When MgWRh2 in I4/mmm is calculated with r2SCAN, the formation enthalpy is -0.2 eV/atom.
We ran r2SCAN on K3AlO3 in C2/m and found that its bulk modulus B is 46 GPa.